Computed values

PBEsol gives a (10-11)-oriented surface of Mn2Fe2Co (#166) (8.4 Å film) (remark: doubtful) a magnetization M of 0.8 μB per atom.
HSE06 predicts that IrAlO4 (I41md) has a D(E) averaged from about 0.4 eV below to about 0.4 eV above E_F of 0.161 states/eV per atom.